We ran PBEsol on HSE06 geometries on N on Si's site with added H (charge 0; 3.5 Å into the Si from the interface; nearest its centre are H at 1.1 Å, N at 1.1 Å and Si at 2.1 Å) in a stack of SiO₂/Si(001) stack (remark: atoms' shifts narrowly missed their lab check; one small model of the interface) and found that its initial-state Si 2p binding-energy shift caused by the defect (one atom 3.6 Å from the defect's centre) is 0.13 eV, its initial-state Si 2p binding-energy shift caused by the defect (one atom 3.7 Å from the defect's centre) is -0.12 eV, its initial-state Si 2p binding-energy shift caused by the defect (one atom 3.8 Å from the defect's centre, the 3rd highest in value of 3 sorts there) is -0.09 eV, its initial-state Si 2p binding-energy shift caused by the defect (one atom 3.8 Å from the defect's centre, the 2nd highest in value of 3 sorts there) is 0.05 eV, its initial-state Si 2p binding-energy shift caused by the defect (one atom 3.8 Å from the defect's centre, the highest in value of 3 sorts there) is 0.11 eV and its initial-state O 1s binding-energy shift caused by the defect (one atom 3.8 Å from the defect's centre) is -0.13 eV.